First-principles data

Crystal, Symmetry, Theory, Result
monoclinic K2SmP2S7, No. 5, r2SCAN and r2SCAN+rVV10, "refractive index n for polarisation along θ = 5° from z, φ = 180° from x 1.851; n (E ∥ b) 2.080; refractive index n for polarisation along θ = 85° from z, φ = 0° from x 2.144"
La3CuGeSe7, P63, r2SCAN and r2SCAN+rVV10, refractive index for light polarized perpendicular to the c axis 2.838; index of refraction for c-polarized light 2.796
monoclinic Cu3POSe3, No. 8, r2SCAN meta-GGA, "refractive index n for polarisation along θ = 66° from z, φ = 180° from x 2.796; refractive index n for polarisation along θ = 24° from z, φ = 0° from x 2.927; n (E ∥ b) 3.259"
tetragonal SrMgSi2P4, No. 82, r2SCAN meta-GGA, refractive index for light polarized perpendicular to the c axis 3.049; index of refraction for c-polarized light 2.873
monoclinic KPrSiS4, No. 4, r2SCAN and r2SCAN+rVV10, "refractive index n for polarisation along θ = 3° from z, φ = 0° from x 1.943; n (E ∥ b) 2.147; refractive index n for polarisation along θ = 87° from z, φ = 180° from x 2.199"
tetragonal zinc indium telluride (ZnIn2Te4), No. 111, r2SCAN meta-GGA, refractive index for light polarized perpendicular to the c axis 2.961; index of refraction for c-polarized light 2.980
rhombohedral Zn3ScAlO6, No. 160, r2SCAN meta-GGA, refractive index for light polarized perpendicular to the c axis 1.967; index of refraction for c-polarized light 1.929
rhombohedral Ag3VSeS3, No. 160, r2SCAN and r2SCAN+rVV10, refractive index for light polarized perpendicular to the c axis 2.405; index of refraction for c-polarized light 2.348
triclinic CAs2O5, No. 1, r2SCAN meta-GGA, "refractive index n for polarisation along θ = 61° from z, φ = 168° from x 1.706; refractive index n for polarisation along θ = 56° from z, φ = −80° from x 1.803; refractive index n for polarisation along θ = 48° from z, φ = 48° from x 1.918"
SrAl4S7, Pmn21, r2SCAN meta-GGA, refractive index for polarisation parallel to the a-axis 2.099; n (E ∥ b) 2.084; index of refraction for c-polarized light 2.080
monoclinic SrS3O9, No. 4, r2SCAN meta-GGA, "n (E ∥ b) 1.542; refractive index n for polarisation along θ = 39° from z, φ = 180° from x 1.582; refractive index n for polarisation along θ = 51° from z, φ = 0° from x 1.610"
monoclinic Mg3Se2S, No. 9, r2SCAN and r2SCAN+rVV10, "refractive index n for polarisation along θ = 78° from z, φ = 180° from x 2.023; n (E ∥ b) 2.024; refractive index n for polarisation along θ = 12° from z, φ = 0° from x 2.024"
orthorhombic Ag3NbTe2S2, No. 35, r2SCAN and r2SCAN+rVV10, refractive index for polarisation parallel to the a-axis 2.562; n (E ∥ b) 2.460; index of refraction for c-polarized light 2.395
monoclinic In3SiF7, No. 8, r2SCAN and r2SCAN+rVV10, "refractive index n for polarisation along θ = 42° from z, φ = 0° from x 1.870; n (E ∥ b) 1.989; refractive index n for polarisation along θ = 48° from z, φ = 180° from x 2.030"
monoclinic Cu(C4H4N2)(SCN), No. 4, r2SCAN and r2SCAN+rVV10, "refractive index n for polarisation along θ = 73° from z, φ = 0° from x 1.712; refractive index n for polarisation along θ = 17° from z, φ = 180° from x 1.924; n (E ∥ b) 2.182"
gamma-indium sesquiselenide, -, r2SCAN meta-GGA, refractive index for light polarized perpendicular to the c axis 2.620; index of refraction for c-polarized light 2.588